| Crystal | Symmetry | Case | Theory | Calculated band gap Eg [eV] |
|---|---|---|---|---|
| Na2CdSnTe4 | I-4 | on the lattice of Na2ZnSnTe4 | HISS+SOC | 2.15 |
| Rb2HfCl2I4 | C2/m | - | DD-r2SCANH | 4.46 |